Simulation summary

1. a-HfO$_{2}$ with a surface OH coverage of 6.7 per nm², reaction O-H* + LaCp3 → O-La(C5H5)2* + CpH (LaCp3 = tris(cyclopentadienyl)lanthanum) at a full inhibitor layer of butanethiol (bound by BuSH + OH* → C4H9S* + H2O; 3.3 per nm²), 1.19 nm² supercell: optB88-vdW//r2SCAN+rVV10 (remark: not checked against measurements; one patch of a glass that a learned potential made; the inhibitors move aside, over an unknown barrier) transition-state level, with the zero of energy at the separated reactants 0.35 eV, surface reaction barrier starting from the adsorbed state 1.71 eV, change in transition-state energy on inhibition, inhibited minus uninhibited, most favourable site on each surface 1.66 eV, ΔE, separated reactants → adsorbed products -0.04 eV, ΔE$_{rxn}$ (separated reactants → separated products) 0.19 eV
2. clean TiN (100) facet, reaction [C6H6N]* + GaMe3 → Me* + [C6H6N]GaMe2 (GaMe3 = trimethylgallium) at a full inhibitor layer of aniline (bound by aniline → C6H6N* + ½ H2; 4.5 per nm²), less one molecule per cell,, 1.78 nm² supercell: rev-vdW-DF2//r2SCAN+rVV10 (remark: not checked against measurements) transition-state level, with the zero of energy at the separated reactants 0.29 eV, surface reaction barrier starting from the adsorbed state 0.96 eV, ΔE, separated reactants → adsorbed products 0.25 eV, ΔE$_{rxn}$ (separated reactants → separated products) 1.36 eV
3. bare W(110), reaction Hf(MeCp)2Me(OMe) → C14H19HfO* + H* (by C-H scission; Hf(MeCp)2Me(OMe) = methoxo(methyl)bis(methylcyclopentadienyl)hafnium) at a full inhibitor layer of butanethiol (bound by BuSH → C4H9S* + ½ H2; 6.1 per nm²), less one molecule per cell,, 1.48 nm² cell: r2SCAN+rVV10 (remark: not checked against measurements; an unconfirmed saddle; the reference layer relaxed to a lower form) transition-state level, with the zero of energy at the separated reactants 1.56 eV, surface reaction barrier starting from the adsorbed state 2.28 eV, change in transition-state energy on inhibition, inhibited minus uninhibited, most favourable site on each surface 4.50 eV
4. bare Cu(111), reaction Ru(tmm)(CO)3 → Ru(tmm)(CO)2* + CO* (Ru(tmm)(CO)3 = tricarbonyl(trimethylenemethane)ruthenium), 0.88 nm² cell: r2SCAN+rVV10 (remark: this method missed its lab check on barriers; an approximate top, which may be no true saddle) transition-state level, with the zero of energy at the separated reactants -0.62 eV
5. a-Si$_{3}$N$_{4}$ slab terminated by NH$_{2}$ (4.3 nm⁻²) and NH (4.3 nm⁻²), reaction [C6H5O]* + Hf(NMe2)4 → NMe2* + [C6H5O]Hf(NMe2)3 (Hf(NMe2)4 = tetrakis(dimethylamido)hafnium) at a full inhibitor layer of phenol (bound by phenol → C6H5O* + H*; 1.7 per nm²), less one molecule per cell,, 1.16 nm² supercell: HSE06-D3(BJ)//r2SCAN+rVV10 (remark: not checked against measurements; from a constrained structure, not a true saddle; its edge-sharing tetrahedra may be unusually reactive; one patch of a glass that a learned potential made; the slab has a lower form) transition-state level, with the zero of energy at the separated reactants 0.13 eV, surface reaction barrier starting from the adsorbed state 1.36 eV
6. bare (110) face of molybdenum, reaction MoCl5 → MoCl5* (between the inhibitors) at a full inhibitor layer of hexanethiol (bound by HexSH → C6H13S* + ½ H2; 5.9 per nm²), less one molecule per cell,, 1.54 nm² supercell: rev-vdW-DF2//r2SCAN+rVV10 (remark: not checked against measurements; the inhibitors move aside, over an unknown barrier; the reference layer relaxed to a lower form; the top may be a constrained point on the way into the layer) transition-state level, with the zero of energy at the separated reactants -0.69 eV
7. a-SiO$_{2}$ with a surface OH coverage of 4.1 per nm², reaction O-H* + MoO2Cl2 → O-MoO2Cl* + HCl at a full inhibitor layer of benzoic acid (bound by PhCOOH + OH* → C7H5O2* + H2O; 3.4 per nm²), 1.45 nm² supercell: rev-vdW-DF2//r2SCAN+rVV10 (remark: not checked against measurements; one patch of a glass that a learned potential made; the slab has a lower form) transition-state level, with the zero of energy at the separated reactants 1.28 eV, surface reaction barrier starting from the adsorbed state 1.63 eV, ΔE, separated reactants → adsorbed products 1.20 eV, ΔE$_{rxn}$ (separated reactants → separated products) 0.84 eV
8. bare Ru(10-10), reaction [C6H5N]H* + Ru(EtCp)2 → [C6H5N]Ru(EtCp)* + EtCpH (Ru(EtCp)2 = bis(ethylcyclopentadienyl)ruthenium) at a full inhibitor layer of aniline (bound by aniline → C6H6N* + ½ H2; 3.3 per nm²), 0.92 nm² cell: optB88-vdW//r2SCAN+rVV10 (remark: not checked against measurements; a spectator ligand has slipped on or left its metal; an unconfirmed saddle; its electronic state is in doubt; r2SCAN+rVV10's magnetism here may be an artefact) transition-state level, with the zero of energy at the separated reactants 2.05 eV
9. native cobalt oxide, modelled as wurtzite CoO(0001) with 5.7 bridging OH/nm², reaction HfCl4 → HfCl3* + Cl* at a full inhibitor layer of butylphosphonic acid (bound by BuPO3H2 → PC4H10O3* + H*; 2.8 per nm²), 1.40 nm² supercell: optB88-vdW//r2SCAN+rVV10 (remark: not checked against measurements; a higher saddle may lie on the way; from a constrained structure, not a true saddle; this method nearly closes the oxide's gap) transition-state level, with the zero of energy at the separated reactants -1.14 eV, surface reaction barrier starting from the adsorbed state 0.51 eV, change in transition-state energy on inhibition, inhibited minus uninhibited, most favourable site on each surface 1.42 eV
10. amorphous MoO$_{3}$ surface bearing 4.1 OH groups per square nanometer, a model of the native oxide on Mo metal, reaction O-H* + MoO2Cl2 → O-MoO2Cl* + HCl at a full inhibitor layer of pyridine (bound by pyridine → C5H4N* + H*; 2.0 per nm²), less one molecule per cell,, 1.46 nm² supercell: rev-vdW-DF2//r2SCAN+rVV10 (remark: not checked against measurements; a lower path may exist; from a constrained structure, not a true saddle; one patch of a glass that a learned potential made; the constraint may raise the top) transition-state level, with the zero of energy at the separated reactants 0.09 eV, change in transition-state energy on inhibition, inhibited minus uninhibited, most favourable site on each surface -0.08 eV
11. hydroxylated (0001) surface of wurtzite ZnO with 5.6 bridging OH groups per nm², reaction O-H* + Hf(NMe2)4 → O-Hf(NMe2)3* + HNMe2 (Hf(NMe2)4 = tetrakis(dimethylamido)hafnium) at a full inhibitor layer of (dimethylamino)trimethylsilane (bound by SiMe3(NMe2) + H* → SiC3H9* + C2H7N; 2.8 per nm²), less one molecule per cell,, 1.44 nm² supercell: HSE06-D3(BJ)//r2SCAN+rVV10 (remark: not checked against measurements; other bonds change too; the polar slab has an unscreened field) transition-state level, with the zero of energy at the separated reactants -1.26 eV, surface reaction barrier starting from the adsorbed state 0.59 eV, change in transition-state energy on inhibition, inhibited minus uninhibited, most favourable site on each surface 1.81 eV, ΔE, separated reactants → adsorbed products -1.58 eV, ΔE$_{rxn}$ (separated reactants → separated products) -1.32 eV
12. bare NiAl(110), reaction Ru(tmm)(CO)3 → Ru(tmm)(CO)2* + CO* (Ru(tmm)(CO)3 = tricarbonyl(trimethylenemethane)ruthenium), 0.92 nm² cell: rev-vdW-DF2//r2SCAN+rVV10 (remark: r2SCAN+rVV10 missed its lab check on barriers; a higher saddle may lie on the way; a lower path may exist) transition-state level, with the zero of energy at the separated reactants -0.42 eV
13. bare TiSi$_{2}$ (C54) (001), reaction [C2H5O]* + Hf(NMe2)4 → NMe2* + [C2H5O]Hf(NMe2)3 (Hf(NMe2)4 = tetrakis(dimethylamido)hafnium) at a full inhibitor layer of ethanol (bound by EtOH → C2H5O* + H*; 5.1 per nm²), 1.57 nm² supercell: optB88-vdW//r2SCAN+rVV10 (remark: not checked against measurements; a surface atom is drawn up, over an unknown barrier; from a constrained structure, not a true saddle; includes a rearrangement of the surface; the slab has a lower form; the top may be a constrained point on the way into the layer) transition-state level, with the zero of energy at the separated reactants 0.04 eV
14. a-Al$_{2}$O$_{3}$ with a surface OH coverage of 7.2 per nm², reaction O-[C3H9Si]* + ZnEt2 → O-ZnEt* + [C3H9Si]Et (ZnEt2 = diethylzinc) at a full inhibitor layer of (dimethylamino)trimethylsilane (bound by SiMe3(NMe2) + H* → SiC3H9* + C2H7N; 2.7 per nm²), 1.11 nm² supercell: HSE06-D3(BJ)//r2SCAN+rVV10 (remark: not checked against measurements; one patch of a glass that a learned potential made; the slab has a lower form) transition-state level, with the zero of energy at the separated reactants 1.26 eV, surface reaction barrier starting from the adsorbed state 2.05 eV, ΔE, separated reactants → adsorbed products -0.25 eV, ΔE$_{rxn}$ (separated reactants → separated products) 0.46 eV
15. hydroxylated m-ZrO$_{2}$($\bar{1}$11) surface (4.5 bridging OH/nm²), reaction O-[C5H13O2Si]* + MoCl5 → O-MoCl4* + [C5H13O2Si]Cl* at a full inhibitor layer of trimethoxy(propyl)silane (bound by Si(nPr)(OMe)3 + H* → SiC5H13O2* + CH4O; 2.3 per nm²), less one molecule per cell,, 1.33 nm² supercell: optB88-vdW//r2SCAN+rVV10 (remark: not checked against measurements; an unconfirmed saddle; other bonds change too) transition-state level, with the zero of energy at the separated reactants -0.85 eV, surface reaction barrier starting from the adsorbed state 0.74 eV